{"formula": "Pm-3m BaNbO3(111) on R-3 CaSnF6(11-20), fit 2", "xc": "r2SCAN+rVV10 with HSE06 band edges", "remark": "this method failed a lab check: a barrier's change between two metals on one substrate", "electron barrier [eV]": 0.620, "hole barrier [eV]": 7.35}
{"formula": "film of Na on Ge (111)", "xc": "r2SCAN with HSE06 band edges", "electron barrier [eV]": 0.685, "hole barrier [eV]": -0.0320}
{"formula": "hexagonal NbN (10-10) on top of SrSnO3 (010)", "xc": "r2SCAN+rVV10 with HSE06 band edges", "remark": "this method failed a lab check: a barrier's change between two metals on one substrate", "electron barrier [eV]": 1.26, "hole barrier [eV]": 2.32}
{"formula": "Fm-3m VN(100) on Pm-3m SrTiO3(100)", "xc": "r2SCAN+rVV10 with HSE06 band edges", "remark": "this method failed a lab check: a barrier's change between two metals on one substrate", "electron barrier [eV]": 0.235, "hole barrier [eV]": 3.10}